Simulation summary

Calculations on Na2La2NCl5 (I4/mmm) with HSE06+D3(BJ) (remark: doubtful: it includes the strain energy of another functional's geometry) yield a formation energy of -1.86 eV/atom.
Calculations on CuNb2O6 (copper niobate) (C2/m, monoclinic) with DFT (PBEsol) (remark: not the ground state) yield a formation energy of -2.16 eV/atom.
Calculations on Mn3NiSi4 (R3, rhombohedral) with DFT (r2SCAN) (remark: doubtful: it includes the strain energy of another functional's geometry) yield a formation energy of -0.32 eV/atom.
Calculations on La2PtP2 (P63/mmc, hexagonal) with DFT (r2SCAN) yield a formation energy of -1.66 eV/atom.
Calculations on PbSnO3 (lead metastannate) (P4/mbm, tetragonal) with DFT (r2SCAN) yield a formation energy of -1.60 eV/atom.
Calculations on Pb3Cd2Se2Te3 (R3m, rhombohedral) with PET-OMat-S (machine-learned potential) yield a formation energy of -0.42 eV/atom.
With hybrid DFT (HSE06), we obtain for Ag3VS3Te (R3m) a formation energy of -0.44 eV/atom.
With rSCAN, we obtain for Zr2Sn3Se10 (C2/m) (remark: doubtful: it includes the strain energy of another functional's geometry) a formation energy of -0.86 eV/atom.
Calculations on Hg2ZnTe3 (I4/mmm, tetragonal) with DFT (r2SCAN) yield a formation energy of -0.10 eV/atom.
With SevenNet-l3i5 (machine-learned potential), we obtain for FePtPd2 (P3m1, trigonal) a formation energy of 0.00 eV/atom.
Calculations on Ga2AlN3 (C2221, orthorhombic) with hybrid DFT (HSE06) yield a formation energy of -0.91 eV/atom.
Calculations on Ag3SO3F3 (R3, rhombohedral) with AM05 yield a formation energy of -0.94 eV/atom.